{"formula": "In-Ga-Zn oxide (amorphous, 3:1:2 metal atomic ratio)", "case": "O atom (of those within 4 Å) whose 1s level changes most at an O vacancy (charge 0)", "xc": "LAK with a full core hole on r2SCAN geometries", "remark": "such values missed their lab check; a learned potential made the glass; some sites may ionize in a larger cell; some sites include a lasting rearrangement of the glass", "site-averaged oxygen K-edge X-ray absorption centroid shift (14 sites, each referenced to the same atom without the defect) [eV]": -0.08, "change in centroid energy of an atom's O K-edge absorption on introducing the defect, lowest of 14 sites [eV]": -0.43, "shift in the centre of gravity of the O K-edge absorption with respect to the same atom in the absence of the defect, maximum across 14 sites [eV]": 0.37, "spread (1 s.d.) of the shift in the centre of gravity of the O K-edge absorption among 14 sites [eV]": 0.24}
{"formula": "glassy Ga2O3", "case": "hydroxyl's O at interstitial H (charge +1)", "xc": "r2SCAN with a full core hole", "remark": "such values missed their lab check; a learned potential made the glass; some sites include a lasting rearrangement of the glass", "site-averaged oxygen K-edge X-ray absorption centroid shift (16 sites, each referenced to the same atom without the defect) [eV]": 0.84, "change in centroid energy of an atom's O K-edge absorption on introducing the defect, lowest of 16 sites [eV]": 0.26, "shift in the centre of gravity of the O K-edge absorption with respect to the same atom in the absence of the defect, maximum across 16 sites [eV]": 1.26, "spread (1 s.d.) of the shift in the centre of gravity of the O K-edge absorption among 16 sites [eV]": 0.28}